First-principles data

formula; space group; theory; remark; result; lab value
MgWO4 (010)/BaNiO3 (11-20); -; r2SCAN+rVV10; -; "work of separation 1.15 J/m2; shortest distance across the interface 2.10 angstrom; interface dipole barrier 0.75 eV"; -
Pt (111)/V-terminated SrVO3 (001) stack; -; r2SCAN+rVV10; this method failed its lab check; "work of separation 1.12 J/m2; work of adhesion (limited to the metal's work of cohesion) 1.12 J/m2; wetting angle θ 118 °"; -
amorphous SiO2/AlTl interface; -; r2SCAN; a learned potential made the glass; "WF_eff 3.786 eV; vacuum work function of the separated metal slab 3.739 eV; W_sep (unrelaxed) 0.118 J/m2"; -
ScNi2 (111)/Tc (0001); -; r2SCAN+rVV10; -; "work of separation 4.88 J/m2; shortest distance across the interface 2.53 angstrom; Φ(ScNi2) − Φ(Tc) 0.07 eV"; -
NbPt2 on 6H-SiC(000-1); -; r2SCAN; -; specific interface energy γi 1.42 J/m2; -
monoclinic MoTe2 (001) on a CdTe (110) substrate; -; r2SCAN+rVV10 with HSE06 band edges; this method failed a lab check: a barrier's change between two metals on one substrate; "ΦBn 0.53 eV; ΦBp 0.76 eV"; the interface of MoTe2 with CdTe: valence band offset 0.03 eV (MoTe2's edge is the higher, CdTe(111) film on MoTe2(0001), photoemission)
In0.5625Al0.4375As0.875Sb0.125/Al0.8125Ga0.1875As0.3125Sb0.6875 on GaSb(001); -; HSE06+SOC; -; "conduction band offset of Al0.8125Ga0.1875As0.3125Sb0.6875 with respect to In0.5625Al0.4375As0.875Sb0.125 0.687 eV; valence band offset of In0.5625Al0.4375As0.875Sb0.125 with respect to Al0.8125Ga0.1875As0.3125Sb0.6875 -0.169 eV; calculated bandgap of In0.5625Al0.4375As0.875Sb0.125 0.772 eV; calculated bandgap of Al0.8125Ga0.1875As0.3125Sb0.6875 1.290 eV"; -
Fe (100) on a tetragonal BaTiO3 (100) substrate; -; r2SCAN+rVV10 with HSE06 band edges; this method failed a lab check: a barrier's change between two metals on one substrate; "ΦBn 0.82 eV; ΦBp 2.46 eV"; -
RuAl (110)/MoO2 (010) stack; -; r2SCAN+rVV10; -; metal–substrate distance 1.39 angstrom; -
cubic Ge; Fd-3m, #227; HSE06; -; calculated E_CBM − E_VBM with spin-orbit coupling 0.72 eV; -
hexagonal BN (0001) covered by In2Si2O7 (110); -; r2SCAN+rVV10 with HSE06 band edges; -; "valence band offset of In2Si2O7 with respect to BN -1.97 eV; conduction band offset of In2Si2O7 with respect to BN -2.71 eV"; -
InBr (010)/PbS (100); -; r2SCAN+rVV10; -; "work of separation 0.36 J/m2; shortest distance across the interface 3.25 angstrom; interface dipole barrier 0.15 eV"; -
Rh2O3 (100) covered by CdP2 (100); -; r2SCAN+rVV10 with HSE06 band edges; -; "valence band offset of CdP2 with respect to Rh2O3 0.10 eV; conduction band offset of CdP2 with respect to Rh2O3 -0.34 eV"; -
CuMnAs (001)/Si3Ge (110) [diamond structure (100)]; -; r2SCAN+rVV10; -; "shortest distance across the interface 2.32 angstrom; interface dipole barrier -0.55 eV"; -
P21/c La2Si2O7(011) on Pnma LaScO3(100); -; r2SCAN+rVV10; -; "work of separation 1.14 J/m2; shortest distance across the interface 2.25 angstrom; interface dipole barrier -0.74 eV"; -
Cu (100) on a NdScO3 (101) substrate; -; r2SCAN+rVV10 with HSE06 band edges; "this method failed a lab check: a barrier's change between two metals on one substrate; 4f levels left out"; "ΦBn 3.08 eV; ΦBp 3.04 eV"; -